Computed values

Zn₂AgCu₃ (space group C2/m, #12) was studied in r²SCAN, where its optical dielectric constant (real part, 633 nm) equals -16 and its imaginary dielectric function ε_2(633 nm) equals 2.6. Ga₂CoLa₂ (space group C2/m, #12) was studied in r²SCAN, where its Ga 4s orbital occupancy per atom equals 1.2, its band center ε_4s − E_F of occupied Ga states equals -6.31 eV, its Ga 4p orbital occupancy per atom equals 2.2 and its band center ε_4p − E_F of occupied Ga states equals -1.96 eV.